crystal, symmetry, functional, average Bader volume per La atom [Å^3], average Bader volume per Pd atom [Å^3], average Bader volume per Ge atom [Å^3]
GeLa4Pd, "Pmmn, no. 59", r2SCAN, 25.9, 33.3, 31.7